First-principles data

compound	theory	remark	result
a-As₃₃Ga₁₂Se₅₅	r2SCAN+rVV10	a learned potential made the glass; this method failed its lab check; its conductivities tend to be low	thermal conductivity at 600 K from Allen-Feldman theory 0.166 W/mK
a-Si₄₁H₃₂C₂₇ (2.045 g/cc)	r2SCAN+rVV10	a learned potential made the glass; the alloy has partly unmixed; this method failed its lab check; its conductivities tend to be low	thermal conductivity at 600 K from Allen-Feldman theory 0.777 W/mK
a-Sb₃₆Te₃₄Se₃₀	r2SCAN+rVV10	a learned potential made the glass; this method failed its lab check; its conductivities tend to be low	thermal conductivity at 100 K from Allen-Feldman theory 0.155 W/mK; thermal conductivity at 150 K from Allen-Feldman theory 0.162 W/mK; thermal conductivity at 200 K from Allen-Feldman theory 0.165 W/mK; thermal conductivity at 250 K from Allen-Feldman theory 0.167 W/mK; thermal conductivity at 400 K from Allen-Feldman theory 0.168 W/mK; thermal conductivity at 500 K from Allen-Feldman theory 0.169 W/mK
a-Sb₂₁Si₁₅Te₆₄	r2SCAN+rVV10	a learned potential made the glass; this method failed its lab check; its conductivities tend to be low	thermal conductivity at 600 K from Allen-Feldman theory 0.127 W/mK
amorphous Ta57Hf36Si7 oxide	r2SCAN+rVV10	a learned potential made the glass; this method failed its lab check; its conductivities tend to be low	thermal conductivity at 600 K from Allen-Feldman theory 0.812 W/mK
a-Sb₁₃Te₈₇	r2SCAN+rVV10	a learned potential made the glass; this method failed its lab check; its conductivities tend to be low	thermal conductivity at 600 K from Allen-Feldman theory 0.151 W/mK
amorphous 78ZnO–18.9Al₂O₃–3In₂O₃ (mol%)	r2SCAN+rVV10	a learned potential made the glass; this method failed its lab check; its conductivities tend to be low	thermal conductivity at 100 K from Allen-Feldman theory 0.414 W/mK; thermal conductivity at 150 K from Allen-Feldman theory 0.547 W/mK; thermal conductivity at 200 K from Allen-Feldman theory 0.637 W/mK; thermal conductivity at 250 K from Allen-Feldman theory 0.701 W/mK; thermal conductivity at 400 K from Allen-Feldman theory 0.801 W/mK; thermal conductivity at 500 K from Allen-Feldman theory 0.833 W/mK
amorphous 67ZrO₂–21TiO₂–12HfO₂ (mol%)	r2SCAN+rVV10	a learned potential made the glass; this method failed its lab check; its conductivities tend to be low	thermal conductivity at 600 K from Allen-Feldman theory 1.21 W/mK
a-As₄₅S₃₄Se₂₁	r2SCAN+rVV10	a learned potential made the glass; this method failed its lab check; its conductivities tend to be low	thermal conductivity at 100 K from Allen-Feldman theory 0.134 W/mK; thermal conductivity at 150 K from Allen-Feldman theory 0.144 W/mK; thermal conductivity at 200 K from Allen-Feldman theory 0.148 W/mK; thermal conductivity at 250 K from Allen-Feldman theory 0.151 W/mK; thermal conductivity at 400 K from Allen-Feldman theory 0.154 W/mK; thermal conductivity at 500 K from Allen-Feldman theory 0.155 W/mK
a-Ge₂₅Se₅₅Te₂₀	r2SCAN+rVV10	a learned potential made the glass; this method failed its lab check; its conductivities tend to be low	thermal conductivity at 600 K from Allen-Feldman theory 0.132 W/mK
amorphous 61Bi₂O₃–39Ta₂O₅ (mol%)	r2SCAN+rVV10	a learned potential made the glass; this method failed its lab check; its conductivities tend to be low	thermal conductivity at 100 K from Allen-Feldman theory 0.301 W/mK; thermal conductivity at 150 K from Allen-Feldman theory 0.400 W/mK; thermal conductivity at 200 K from Allen-Feldman theory 0.474 W/mK; thermal conductivity at 250 K from Allen-Feldman theory 0.527 W/mK; thermal conductivity at 400 K from Allen-Feldman theory 0.613 W/mK; thermal conductivity at 500 K from Allen-Feldman theory 0.639 W/mK
amorphous 88.3SnO₂–11.7Ga₂O₃ (mol%)	r2SCAN+rVV10	a learned potential made the glass; this method failed its lab check; its conductivities tend to be low	thermal conductivity at 100 K from Allen-Feldman theory 0.447 W/mK; thermal conductivity at 150 K from Allen-Feldman theory 0.605 W/mK; thermal conductivity at 200 K from Allen-Feldman theory 0.717 W/mK; thermal conductivity at 250 K from Allen-Feldman theory 0.797 W/mK; thermal conductivity at 400 K from Allen-Feldman theory 0.923 W/mK; thermal conductivity at 500 K from Allen-Feldman theory 0.962 W/mK